Q: What does the learned potential PET-OMat (on structures that it relaxed and DFT didn't) give for LiMnPO4 [No. 33] (ion: Li, by: vacancy)?
A: The MLIP energy barrier for lithium migration via the vacancy mechanism is 0.51 eV and the Li vacancy migration barrier for 3D diffusion (machine-learning potential) is 0.90 eV.